We ran r²SCAN+rVV10 on a free-standing (001) slab of tetragonal (P42/nmc) ZrO2 with 6 cation layers (2 O removed from each face of the 26 Å² slab cell with 2 F added for each one, indexed using cell edges of 3.6, 3.6 and 5.2 Å) (remark: not checked against measurements; it may have no barrier to the lower form; only metastable) and found that its percentage change from bulk in the separation of cation layers 1 and 2 (labelled from the surface whose vacuum level is higher) is 7.2 %, its percentage change from bulk in the separation of cation layers 2 and 3 (labelled from the surface whose vacuum level is higher) is -1.9 %, its percentage change from bulk in the separation of cation layers 3 and 4 (labelled from the surface whose vacuum level is higher) is -1.7 %, its percentage change from bulk in the separation of cation layers 4 and 5 (labelled from the surface whose vacuum level is higher) is -1.7 % and its percentage change from bulk in the separation of cation layers 5 and 6 (labelled from the surface whose vacuum level is higher) is 7.2 %.

We ran r²SCAN+rVV10 on a substrate-free Hf0.5Zr0.5O2 film with a thickness of 6 cation layers, cut parallel to the (001) plane of the polar Pca21 crystal (polar c axis, alternating Hf and Zr planes, relaxed in-plane lattice parameters, as-cut areas used, clean surfaces labeled by the as-cut polarization) (remark: this method missed its lab check; the film left that phase as it relaxed, and what it became depends on the search) and found that its Δd_1,2/d_bulk (cation layers counted from the positive-polarization face) is -4.0 %, its Δd_2,3/d_bulk (cation layers counted from the positive-polarization face) is 12.8 %, its Δd_3,4/d_bulk (cation layers counted from the positive-polarization face) is -4.6 %, its Δd_4,5/d_bulk (cation layers counted from the positive-polarization face) is 12.8 % and its Δd_5,6/d_bulk (cation layers counted from the positive-polarization face) is -4.1 %.